Calculated properties

Calculations on the band of the C-C stretch of CH3 bonded to C (the lower in wavenumber of 2 such; 2 modes per cell) at the reacting site after the step O-SiMe3* + [AlMe2(OiPr)]2 → O-Al2Me3(OiPr)2* + SiMe4 (earlier: SiMe3(NMe2) binds at O-H and loses NMe2 as HNMe2) on α-cristobalite SiO2(101) with 4.9 single silanols per nm² (1.6 nm² cell) with rev-vdW-DF2 (remark: not checked against measurements; the product may have lower forms) yield an IR intensity per cell with the field normal to the surface of 1.8 km/mol.